DFT results

| Formula | Method | Breaking Si-O bond distance at the TS [angstrom] | ν‡ (magnitude of the imaginary frequency, fixed slab) [1/cm] | net atomic Bader charges summed over the adsorbate in the transition state [e] | ΔZPE‡ (forward) [eV] |
|---|---|---|---|---|---|
| OSiO* → SiO* + O* on Ir(111) | rev-vdW-DF2 | 2.14 | 228 | -0.10 | -0.05 |